Ga2Sc4CN (P-3m1)
functional: DFT-LDA
DOS within ~0.4 eV of EF: 0.580 states/eV per atom

SrAg2GaSn (Imm2)
functional: DFT-LDA
remark: doubtful: it includes the strain energy of another functional's geometry
ΔEf: -0.35 eV atom⁻¹

3R-InCuO2
functional: r²SCAN
K0: 140 GPa

VSi2 (I4/mmm), Sn incorporated on the Si sublattice, 1 out of 18
functional: DFT-LDA
remark: doubtful: it includes the strain energy of another functional's geometry
substitutional energy: 2.00 eV

AlPd4 (P213), Ni incorporated on the Pd sublattice (site 1 of 2), Ni doping level: 6.25%
functional: HSE12
DOS within ~0.4 eV of EF: 0.300 states/eV per atom

Cd4Mg2SSe5 (Pm), Te incorporated on the Se sublattice (site 1 of 5), 1 out of 10
functional: HSE
theoretical largest gap near EF: 2.065 eV
theoretical energy gap between occupied and unoccupied states: 2.065 eV

AlSc5N6 (Cmmm), (010) face, thickness t = 6.6 Å
functional: PET-OMAD-S (machine-learned potential)
surface energy: 1.23 J m⁻²

In5GaP3As3 (Pm)
functional: HSE
theoretical largest gap near EF: 0.792 eV
theoretical energy gap between occupied and unoccupied states: 0.792 eV

ZnNi4O5 (Immm), (001) face, thickness t = 21.9 Å
functional: HSE
remark: not the ground state
theoretical energy band gap: 1.91 eV

Np2Ni2In (P4/mbm), (100) surface, 10.5 Å film
functional: HSEsol
remark: not the ground state; doubtful: it includes the strain energy of another functional's geometry
surface energy: 1.28 J m⁻²

Ag2Gd (I4/mmm), (001) face, thickness t = 13.9 Å
functional: r²SCAN
DOS within ~0.2 eV of EF: 0.563 states/eV per atom
degree of spin polarisation around EF: 40.31 %
highest spin magnetic moment among all atomic sites: 7.247 μB

RuCrTa6 (I4/mmm), (100) face, thickness t = 8.9 Å
functional: GGA-PBEsol
theoretical energy band gap: 0.00 eV

Nb10Mo (C2/m), (001) surface, 12.3 Å film
functional: SG4
remark: doubtful: it includes the strain energy of another functional's geometry
surface energy: 2.71 J m⁻²

GaZrSe (P4/nmm)
functional: r2SCAN+rVV10
theoretical energy band gap: 0.00 eV

Hf4SbAsP2 (P-6m2)
functional: PET-OMAD-S (machine-learned potential)
G_VRH: 76.62 GPa
E_VRH: 192.3 GPa
second-order elastic constant C11: 194.7 GPa
second-order elastic constant C12: 82.51 GPa
second-order elastic constant C13: 101.8 GPa
second-order elastic constant C33: 224.7 GPa

Ta3Mo5 (P4/mmm), neutral Ta vacancy (site 2 of 2), 32-atom cell, Ta-rich
functional: HSE
remark: doubtful: it includes the strain energy of another functional's geometry
defect formation energy: 5.64 eV